Simulation summary

r2SCAN run on barium platinum indium oxide Ba₃Pt₂InO₉ (P6₃/mmc) finished: indium 5p occupation number per atom = 0.7, centre of gravity of the occupied In 5p states with respect to the Fermi energy = -4.59 eV, oxygen 2p occupation number per atom = 5.1, centre of gravity of the occupied O 2p states with respect to the Fermi energy = -2.88 eV